Simulation summary

Sc₃AgIn₂ (P3̄m1) was studied in HSE12s, where its N(E) within ~0.4 eV of E_F equals 0.548 states/eV per atom.
Fe₄Al₃Ge (P4/mmm) was studied in DFT (PBEsol), where its N(E) within ~0.4 eV of E_F equals 1.021 states/eV per atom, its spin polarization around the Fermi energy equals -41.56 % and its maximum local spin moment equals 0.715 Bohr magnetons.
A neutral Rh vacancy (VRh) (site 1 of 2) in Ta₂Rh₃ (Fdd2) (calculated in a cell of 30 atoms) was studied in HSE06 hybrid DFT, where its N(E) within ~0.4 eV of E_F equals 0.466 states/eV per atom.
Within r2SCAN meta-GGA, a neutral interstitial O atom (Oᵢ) in ScSe (P6₃/mmc) (calculated in a cell of 36 atoms) is found to have a N(E) within ~0.4 eV of E_F of 0.557 states/eV per atom.
Within r2SCAN meta-GGA, a Mn-for-Fe substitution (MnFe) in FeRhPdZn (F4̄3m) (1-in-8 replacement) is found to have a N(E) within ~0.4 eV of E_F of 0.507 states/eV per atom, a spin polarization around the Fermi energy of -57.52 %, a total spin moment per cell of 33.64 Bohr magnetons and a maximum local spin moment of 4.104 Bohr magnetons.
A Nb-for-Ti substitution (NbTi) in SrTiSn₃ (P6₃/mmc) (1-in-6 replacement) was studied in MS-B86bl, where its N(E) within ~0.4 eV of E_F equals 0.537 states/eV per atom.
Within HSE12, Al substituting for Zn in AgZn2MnS4 (I-42m) (1 in 8) is found to have a N(E) within ~0.4 eV of E_F of 0.184 states/eV per atom, a spin polarization around the Fermi energy of 95.20 %, a total spin moment per cell of 17 Bohr magnetons and a maximum local spin moment of 4.379 Bohr magnetons.
Within DFT (PBEsol), Mn substituting for Ti in TiAl2 (P63/mmc) (1 in 12) is found to have a N(E) within ~0.4 eV of E_F of 0.500 states/eV per atom, a spin polarization around the Fermi energy of 0.47 %, a total spin moment per cell of 2.21 Bohr magnetons and a maximum local spin moment of 3.121 Bohr magnetons.
Within DFT (PBEsol), IrCoRhAl₄ (Amm2) is found to have a N(E) within ~0.4 eV of E_F of 0.422 states/eV per atom, a Hill shear modulus of 87.00 GPa, a VRH-averaged elastic modulus E of 224.1 GPa, a maximum phonon frequency at Γ (simulation cell) of 404.0 cm^-1, a mixing enthalpy with respect to Cmmm IrRh₂Al₄ and Cmmm IrCo₂Al₄ of 5.672 meV atom⁻¹ and a polycrystalline Poisson's ratio ν (Hill average) of 0.288.
Within r2SCAN meta-GGA, a neutral Ti vacancy (VTi) (8-fold site) in MgTi₃Co₄ (R3̄m) (calculated in a cell of 32 atoms) (remark: doubtful) is found to have a N(E) within ~0.4 eV of E_F of 0.483 states/eV per atom, a spin polarization around the Fermi energy of 32.30 %, a total spin moment per cell of 4.958 Bohr magnetons and a maximum local spin moment of 0.986 Bohr magnetons.
Within HSE06+D3(BJ), an As-for-S substitution (As_S) (site 6 of 8) in Ta₂WVS₈ (P3m1) (1-in-24 replacement) (remark: doubtful: the cells may be in different spin or electronic states, so their differences needn't come from the stated change) is found to have a N(E) within ~0.4 eV of E_F of 0.293 states/eV per atom, a spin polarization around the Fermi energy of -5.15 % and a total spin moment per cell of 5.841 Bohr magnetons.
Within OFR2, a neutral La vacancy (VLa) (next to 2 As and 4 Se) in La₈As₃Se₅ (R3̄m) (calculated in a cell of 32 atoms) is found to have a N(E) within ~0.4 eV of E_F of 0.433 states/eV per atom.
Y2Ni4GeAs3 (P-4m2) was studied in DFT (PBEsol), where its N(E) within ~0.4 eV of E_F equals 0.486 states/eV per atom.
Within HSEsol, a neutral Cu vacancy (VCu) (next to 6 Al, 4 Cu and 2 Ni) in NiCu₅Al₄ (Cm) (calculated in a cell of 30 atoms) is found to have a N(E) within ~0.4 eV of E_F of 0.265 states/eV per atom.
A Hg-for-Au substitution (HgAu) in PdAu (R3̄m) (1-in-16 replacement) was studied in DFT (PBEsol), where its N(E) within ~0.4 eV of E_F equals 0.691 states/eV per atom.
Y₃AlN (Pm3̄m) was studied in HSEsol, where its N(E) within ~0.4 eV of E_F equals 0.334 states/eV per atom.